Simulation summary

At the r2SCAN level, a (101̄0) slab of rhombohedral Re₄Ta₂TiW₃ (space group R3̄m) shows a work function of 4.2 eV.
At the r2SCAN level, a (112̄4) slab of hexagonal Al₃Na (space group P6₃/mmc) shows a work function of 3.7 eV.
At the r2SCAN level, a (331) slab of cubic Mn₂SiTi (space group Fm3̄m) shows a work function of 3.8 eV.
According to r2SCAN, a (210) slab of alpha-Cr₂Ti (non-spin-polarized) has a work function of 3.9 eV.
At the r2SCAN level, a (100) slab of cubic La₂NS (space group Fd3̄m) shows a work function of 1.8 eV.
According to r2SCAN, the (102) surface of ThTiN2 (space group Pnma) has a work function of 2.6 eV.
According to r2SCAN, a (011̄2) slab of η-Hf₃N₂ (space group R3̄m) has a work function of 3.6 eV.
At the r2SCAN level, a (001) slab of tetragonal GeSbTi (space group P4/nmm) shows a work function of 4.7 eV.